Simulation summary

| compound | space group | system | theory | remark | result |
|---|---|---|---|---|---|
| β-Si3N4 | - | nitrogen vacancy next to carbon on the silicon site (VN–CSi), N sublattice position coordinated by 3 Si atoms, mean separation 1.74 Å, total spin magnetization 0 μB (charge state -1), 1 μB (charge state -2), metastable state of the -1 defect | HISS | such values missed their lab check | E_rel (q = -1, from the q = -2 geometry) 0.96 eV; Huang–Rhys S of the final charge state -1 after a vertical transition at the geometry of charge state -2 11; energy of the effective phonon mode at charge -1, 1D configuration coordinate for the -1/-2 transition 79 meV; E_rel (q = -2, from the q = -1 geometry) 0.97 eV; Huang–Rhys S of the final charge state -2 after a vertical transition at the geometry of charge state -1 11; energy of the effective phonon mode at charge -2, 1D configuration coordinate for the -1/-2 transition 79 meV |
| hexagonal BN | - | antisite boron on the nitrogen sublattice (BN), overall spin moment 1 μB when the defect charge is -1, 0 μB when it is -2 | DFT-HSE06 | such values missed their lab check | E_rel (q = -1, from the q = -2 geometry) 1.18 eV; E_rel (q = -2, from the q = -1 geometry) 0.90 eV |
| wurtzite AlN | P63mc | Hf on Al's site next to a vacancy of N, net spin 1 μB at charge +1 and 2 μB at charge 0 | DFT-r2SCAN | such values missed their lab check | E_rel (q = +1, from the q = 0 geometry) 0.72 eV; Huang–Rhys S of the final charge state +1 after a vertical transition at the geometry of charge state 0 13; energy of the effective phonon mode at charge +1, 1D configuration coordinate for the +1/0 transition 44 meV; E_rel (q = 0, from the q = +1 geometry) 0.72 eV; Huang–Rhys S of the final charge state 0 after a vertical transition at the geometry of charge state +1 13; energy of the effective phonon mode at charge 0, 1D configuration coordinate for the +1/0 transition 45 meV |
| hafnon (HfSiO4) | - | antisite silicon on the hafnium sublattice (SiHf), overall spin moment 1 μB when the defect charge is -1, 0 μB when it is -2 | DFT-HSE06 | such values missed their lab check | E_rel (q = -1, from the q = -2 geometry) 1.63 eV; Huang–Rhys S of the final charge state -1 after a vertical transition at the geometry of charge state -2 30; energy of the effective phonon mode at charge -1, 1D configuration coordinate for the -1/-2 transition 50 meV; E_rel (q = -2, from the q = -1 geometry) 1.51 eV; Huang–Rhys S of the final charge state -2 after a vertical transition at the geometry of charge state -1 35; energy of the effective phonon mode at charge -2, 1D configuration coordinate for the -1/-2 transition 38 meV |
| wurtzite GaN | P63mc | Ca on Ga's site next to P on N's site, net spin 0 μB at charge +1 and 1 μB at charge 0, in a metastable form at charge +1 | DFT-r2SCAN | it has rearranged away from the named sites; from an extrapolated curve; such values missed their lab check | E_rel (q = +1, from the q = 0 geometry) 0.93 eV; E_rel (q = 0, from the q = +1 geometry) 2.82 eV |
| 2H-WS2 | - | palladium on the tungsten site (PdW) | DFT-HSE06 | unreliable, as a larger cell changes the relaxation energy greatly | reorganisation energy λ for electron capture by a centre of charge 0 0.15 eV |
| alpha-quartz SiO2 | P3221 | interstitial copper atom next to carbon on the oxygen site (Cu_i–C_O), N↑ − N↓ equivalent to 1 μB at q = -2 and 0 μB at q = -3, higher-lying local minimum at q = -3 | DD-r²SCAN | one charge is never the lowest (negative U); an unsure charge correction; such values missed their lab check | E_rel (q = -2, from the q = -3 geometry) 1.72 eV; Huang–Rhys S of the final charge state -2 after a vertical transition at the geometry of charge state -3 90; energy of the effective phonon mode at charge -2, 1D configuration coordinate for the -2/-3 transition 16 meV; E_rel (q = -3, from the q = -2 geometry) 2.06 eV; Huang–Rhys S of the final charge state -3 after a vertical transition at the geometry of charge state -2 79; energy of the effective phonon mode at charge -3, 1D configuration coordinate for the -2/-3 transition 23 meV |
| rutile GeO2 | P42/mnm | Au on Ge's site, net spin 1 μB at charge 0 and 2 μB at charge -1 | DFT-HSE06 | such values missed their lab check | E_rel (q = 0, from the q = -1 geometry) 1.13 eV; Huang–Rhys S of the final charge state 0 after a vertical transition at the geometry of charge state -1 15; energy of the effective phonon mode at charge 0, 1D configuration coordinate for the 0/-1 transition 69 meV; E_rel (q = -1, from the q = 0 geometry) 1.22 eV; Huang–Rhys S of the final charge state -1 after a vertical transition at the geometry of charge state 0 17; energy of the effective phonon mode at charge -1, 1D configuration coordinate for the 0/-1 transition 66 meV |
| Si | - | interstitial nitrogen atom next to substitutional carbon (N_i–C_Si), overall spin moment 1 μB when the defect charge is 0, 0 μB when it is -1 | DFT-r2SCAN | such values missed their lab check | E_rel (q = 0, from the q = -1 geometry) 0.15 eV; Huang–Rhys S of the final charge state 0 after a vertical transition at the geometry of charge state -1 5.0; energy of the effective phonon mode at charge 0, 1D configuration coordinate for the 0/-1 transition 29 meV; E_rel (q = -1, from the q = 0 geometry) 0.12 eV; Huang–Rhys S of the final charge state -1 after a vertical transition at the geometry of charge state 0 4.1; energy of the effective phonon mode at charge -1, 1D configuration coordinate for the 0/-1 transition 30 meV |
| anatase (TiO2) | - | nitrogen on the oxygen site (NO), N↑ − N↓ equivalent to 2 μB at q = +3 and 1 μB at q = +2, higher-lying local minimum at q = +2 | HISS | one charge is never the lowest (negative U); such values missed their lab check | E_rel (q = +3, from the q = +2 geometry) 1.56 eV; Huang–Rhys S of the final charge state +3 after a vertical transition at the geometry of charge state +2 38; energy of the effective phonon mode at charge +3, 1D configuration coordinate for the +3/+2 transition 37 meV; E_rel (q = +2, from the q = +3 geometry) 1.57 eV; Huang–Rhys S of the final charge state +2 after a vertical transition at the geometry of charge state +3 34; energy of the effective phonon mode at charge +2, 1D configuration coordinate for the +3/+2 transition 42 meV |
| α-Al2O3 | - | interstitial hydrogen atom next to hafnium on the aluminum site (H_i–Hf_Al), N↑ − N↓ equivalent to 0 μB at q = +2 and 1 μB at q = +1, higher-lying local minimum at q = +1 | DFT-HSE06 | one charge is never the lowest (negative U); the pair isn't bound at some charges; such values missed their lab check | E_rel (q = +2, from the q = +1 geometry) 1.13 eV; Huang–Rhys S of the final charge state +2 after a vertical transition at the geometry of charge state +1 15; energy of the effective phonon mode at charge +2, 1D configuration coordinate for the +2/+1 transition 66 meV; E_rel (q = +1, from the q = +2 geometry) 1.13 eV; Huang–Rhys S of the final charge state +1 after a vertical transition at the geometry of charge state +2 15; energy of the effective phonon mode at charge +1, 1D configuration coordinate for the +2/+1 transition 64 meV |
| C | Fd-3m | substitutional sulfur (SC), overall spin moment 1 μB when the defect charge is +1, 0 μB when it is 0 | DD-r²SCAN | such values missed their lab check | E_rel (q = +1, from the q = 0 geometry) 0.59 eV; Huang–Rhys S of the final charge state +1 after a vertical transition at the geometry of charge state 0 10; energy of the effective phonon mode at charge +1, 1D configuration coordinate for the +1/0 transition 56 meV; E_rel (q = 0, from the q = +1 geometry) 0.50 eV; Huang–Rhys S of the final charge state 0 after a vertical transition at the geometry of charge state +1 7.6; energy of the effective phonon mode at charge 0, 1D configuration coordinate for the +1/0 transition 66 meV |
| Cd1 Te1 | - | chromium on the cadmium site (CrCd), overall spin moment 3 μB when the defect charge is +1, 4 μB when it is 0 | DFT-r2SCAN | such values missed their lab check | E_rel (q = +1, from the q = 0 geometry) 0.15 eV; Huang–Rhys S of the final charge state +1 after a vertical transition at the geometry of charge state 0 22; energy of the effective phonon mode at charge +1, 1D configuration coordinate for the +1/0 transition 6 meV; E_rel (q = 0, from the q = +1 geometry) 0.18 eV; Huang–Rhys S of the final charge state 0 after a vertical transition at the geometry of charge state +1 23; energy of the effective phonon mode at charge 0, 1D configuration coordinate for the +1/0 transition 7 meV |
| cubic Y2O3 | Ia-3 | vanadium on the yttrium site, Y site with 6 O ligands, mean bond length 2.28 Å, net spin moment 1 μB when the charge is +1 and 2 μB when it is 0 | DFT-HSE06 | such values missed their lab check | E_rel (q = +1, from the q = 0 geometry) 1.18 eV; Huang–Rhys S of the final charge state +1 after a vertical transition at the geometry of charge state 0 19; energy of the effective phonon mode at charge +1, 1D configuration coordinate for the +1/0 transition 58 meV; E_rel (q = 0, from the q = +1 geometry) 1.23 eV; Huang–Rhys S of the final charge state 0 after a vertical transition at the geometry of charge state +1 22; energy of the effective phonon mode at charge 0, 1D configuration coordinate for the +1/0 transition 52 meV |